Computed values

| Compound | System | Functional | Remark | Quadrupole coupling C_Q of ¹¹⁵In [MHz] |
|---|---|---|---|---|
| reduced-density amorphous InGaZnO$_4$ (ρ = 5.24 g cm⁻³) | In atom (bonded to 5 O; 2.56 Å from the defect) at interstitial H (charge +1; as a hydroxyl; nearest metals In at 2.6 Å, Zn at 2.6 Å, Ga at 2.7 Å, In at 2.8 Å and Zn at 2.8 Å) | HSE06 on r2SCAN geometries | such values missed their lab check, which had only other elements; a learned potential made the glass | -214 |